Simulation summary

cubic elemental potassium (K) (Im3̄m), at a pressure of 1 GPa / GGA-PBEsol / density of states within about 0.2 eV of the Fermi level: 0.692 states/eV per atom / mean Fermi velocity: 8.330 10⁵ m/s / Drude plasma energy (mean over directions): 4.512 eV / resistivity times mean free path, ρλ (mean over directions): 19.32 10⁻¹⁶ Ω m²; vs experiment: K (bcc, Im-3m) at ambient pressure: plasma energy = 3.72 eV (optical)
6H-carborundum / HSE06@PBE / calculated band gap: 3.0 eV; vs experiment: band gap = 2.86 eV (6H, 298 K, indirect)